formula, system, method, remark, result
"cubic SiC (3C, F-43m) doped with 7.6×10²⁰ cm⁻³ Sb (1.56% of the Si sites)", "neutral dopants in a periodic supercell, undoped r2SCAN lattice parameters", r2SCAN meta-GGA, not checked against measurements, mean linear lattice strain if the cell were freed 0.219 %; linear lattice strain per dopant density 2.90 Å³; calculated change in the band gap from the dopants' lattice strain alone 0.004 eV
"loss of one H atom from adsorbed CH₃C(C)CHCCH₃ to the Ru(0001) surface, leaving CH₃C(C)CHCCH₂* and H*", -, harmonic transition-state theory on RPBE//rev-vdW-DF2, -, "log10 of the forward rate constant in s⁻¹ (200 °C) 10.0; log10 of the forward rate constant in s⁻¹ (300 °C) 10.5; log10 of the forward rate constant in s⁻¹ (400 °C) 10.9; log10 of the backward rate constant in s⁻¹ (300 °C, per site at unit coverages) 7.9"